Compound; Space group; Case; Functional; Result
Y3NiIn2Ga3; P31m, #157; zinc atom occupying a gallium lattice site, 1 in 9; r²SCAN; "lattice constant a 7.115 angstrom; c-axis length 4.335 angstrom; doped-site bond distance d_avg, averaged over the 6 nearest neighbours 2.753 angstrom; per-atom volume change ΔV/V0 -0.243 %"
MoIr2; -; slab cut parallel to the (001) plane, about 11 Å thick ({0001} on the underlying hexagonal axes); PBEsol; "lattice constant a 2.747 angstrom; unit-cell edge length b 14.32 angstrom; average nearest-neighbor distance 2.643 angstrom; thickness excluding van der Waals radii 8.682 angstrom"
Fr3HCl2; P-3m1, #164; cesium atom occupying a francium lattice site (next to 3 Cl and 3 H), 1 in 12; r²SCAN; "lattice constant a 4.901 angstrom; c-axis length 12.12 angstrom; doped-site bond distance d_avg, averaged over the 6 nearest neighbours 3.411 angstrom; per-atom volume change ΔV/V0 -0.386 %"
MgZnO2; P-421m; -; r²SCAN; "lattice constant a 4.556 angstrom; c-axis length 9.105 angstrom"
D019 Ti3Sn; -; platinum atom occupying a tin lattice site, 16.7% Pt; r²SCAN; "lattice constant a 5.829 angstrom; c-axis length 4.768 angstrom; doped-site bond distance d_avg, averaged over the 12 nearest neighbours 2.877 angstrom; per-atom volume change ΔV/V0 -1.642 %"
Mg3ZnO4; Cm, #8; lithium atom occupying a magnesium lattice site (site 1 of 3), 1 in 12; r²SCAN; "lattice constant a 11.59 angstrom; unit-cell edge length b 3.273 angstrom; c-axis length 5.676 angstrom; doped-site bond distance d_avg, averaged over the 4 nearest neighbours 1.996 angstrom; per-atom volume change ΔV/V0 -0.749 %"
Zr2Si2TeSe; P4mm, #99; -; r²SCAN; "lattice constant a 3.631 angstrom; c-axis length 9.512 angstrom"
ilmenite-type ZnSnO3; R-3; Ru substituting for Zn, 1 in 8; r²SCAN; "lattice constant a 5.311 angstrom; c-axis length 14.05 angstrom; doped-site bond distance d_avg, averaged over the 6 nearest neighbours 2.139 angstrom; per-atom volume change ΔV/V0 0.368 %"